{"compound": "SiC", "space_group": "P63mc, hexagonal", "system": "6H phase, sheared along [2-1-10] on (0001), remaining stresses zero", "method": "DFT (r2SCAN)", "d(Si–C) of the most stretched bond at shear strain γ = 17.5% [Å]": 1.948, "d(Si–C) of the most stretched bond at shear strain γ = 21% [Å]": 1.963, "d(Si–C) of the most stretched bond at shear strain γ = 24.5% [Å]": 1.978, "d(Si–C) of the most stretched bond at shear strain γ = 28% [Å]": 1.995, "d(Si–C) of the most stretched bond at shear strain γ = 31.5% [Å]": 2.013}